Computed values

Calculations on the Si jump along O-Si⁴⁺-O around site 20 of Si(110)/SiO$_{2}$ interface model B (Si-O-Si bond angles of 138° and 142°) with DFT-HSE06 yield a formation energy relative to the atom in crystalline Si of 7.49 eV.

Calculations on Sb for Si in plane 3 (site 1, with 4 Si as neighbours) at a contact of amorphous Mo0.33Si0.67 on Si, sample 2 with HSE06 + SOC yield a segregation energy from the bulk of -0.74 eV and a shift of the electron barrier of -0.470 eV.

With HSE06 (CP2K, on relaxed structures, spin orbit: False), we obtain for the Si⁰→Si³⁺→O hop of arsenic in model C of the Si(110)/SiO$_{2}$ interface (entry 40: Si-Si distance 2.34 Å, Si-O-Si angle 140°) a migration barrier of 1.46 eV.

With DFT-r2SCAN, we obtain for Al for Si in plane 2 (site 1, with 2 Ge and 2 Si as neighbours) at a contact of amorphous Ti0.62(Si,Ge)0.38 on Si0.5Ge0.5, sample 2 a volume added by the dopant of -3.51 Å³, an energy left once the dopant is taken out of -0.035 eV and a volume change left once the dopant is taken out, in size of 1.6 Å³.

Calculations on a Σ5(210) grain boundary in Cu, second form, with C in hole 2 and O for its roomy atom with PET-MAD (a learned potential, grain ang: 15, relaxed ang: 10) yield a segregation energy per defect of -0.7 eV, a boundary energy of 0.27 J/m² and an excess volume of 0.849 Å.

With r2SCAN (our DFT code, four layers), we obtain for oxygen on a monolayer of Al on Os on Pd(111) a O adsorption energy from 1/2 to 1 ML of -5.39 eV.

With HSE06 (our DFT code, on a learned potential's structure, mesh ang: 24), we obtain for the second configuration of the Σ9(114) grain boundary in tungsten with chlorine substituted at the large-volume site a segregation energy per defect of -2.66 eV.

With HSE06 + SOC, we obtain for As for Si in plane 3 (site 3, with 4 Si as neighbours) at a contact of amorphous Ni0.50Si0.50 on Si, sample 4 a segregation energy from the bulk of -0.77 eV and a shift of the electron barrier of -0.826 eV.

Calculations on In for Si in plane 3 (site 1, with 2 Ge and 2 Si as neighbours) at a contact of amorphous Ti0.62(Si,Ge)0.38 on Si0.5Ge0.5, sample 1 with r2SCAN (VASP, relaxed) yield a segregation energy from the bulk of -0.23 eV, a shift of the electron barrier of 0.331 eV and a volume added by the dopant of 8.12 Å³.

With DFT-r2SCAN, we obtain for Se for Si in plane 4 (site 1, with 1 Ge and 3 Si as neighbours) at a contact of amorphous Ti0.33(Si,Ge)0.67 on Si0.5Ge0.5, sample 4 a volume added by the dopant of 9.28 Å³, an energy left once the dopant is taken out of 0.00089 eV and a volume change left once the dopant is taken out, in size of 0.16 Å³.

Calculations on P_Si at the a-Ti$_{0.50}$Si$_{0.50}$/Si contact (plane 5, site 1, 4 Si neighbours, sample 11) with HSE06 + SOC yield a segregation energy from the bulk of -0.29 eV and a shift of the electron barrier of -0.685 eV.

Calculations on the germanium atom moving along the Si⁰–Si²⁺–NH pathway (O replaced by NH) in model A of the interface between (001) silicon and SiO$_{2}$ (entry 19, with Si–Si distance 2.35 Å and Si–O–Si angle 139°) with DFT-HSE06 yield an energy change in the hop of -0.200 eV.